Computed values

compound	symmetry	theory	result
KAg₂NpCl₈	P-1	r2SCAN+U	average Bader volume of K 23.0 Å3; average Bader volume of Ag 19.8 Å3; average Bader volume of Np 18.2 Å3; average Bader volume of Cl 32.2 Å3
CsRbTlBr₃	P2₁/m	r2SCAN+rVV10	ΔEf -1.6 eV/atom